Within ωB97M-V//ωB97X-D3(BJ), the protolytic elimination of HCl from CrO₂Cl₂ + H₂O₂ to form CrO₂(OOH)Cl in the gas phase (remark: this method missed its lab check on activation energies) is found to have a H(TS) − H(separated reactants) at 298 K on the singlet (S = 0) surface of 70.5 kJ/mol.